1. MoO3 (P-421m): PBEsol cell length a 7.567 Å, lattice parameter c 3.912 Å, crystal density 4.269 g/cm^3; vs measured: MoO3 (Pnma): density 4.696 g/cm³ (299 K)
2. ordered NbW0.25Mo0.75 (No. 139), ordered, space group I4/mmm, 42% unlike pairs: r2SCAN crystal density 10.47 g/cm^3, mean nearest-neighbor separation 2.785 Å, cell length a 4.554 Å, lattice parameter c 25.80 Å
3. Ga2TeSe (P-3m1), at 8 GPa: r2SCAN+D3(BJ) volume 23.3 Å3/atom
4. Zr-Ti-V-Ni compound ZrTiV3Ni (No. 160): HSE03 computed E_gap 0.00 eV
5. manganese oxide Mn3O (No. 182), in the Mn3N lattice: HSE06 magnetic moment 2.43 μB per atom
6. Rb2MgCdF6 (Fm-3m): PBEsol+D3 bulk modulus B0 68 GPa
7. alpha-Li3N, -2.4% (0001) biaxial strain: GW (G0W0@PBE) computed direct gap Eg,dir 1.994 eV
8. SiClF3 (Cmc21), at 4 GPa: HSE06+D3 computed E_gap 8.19 eV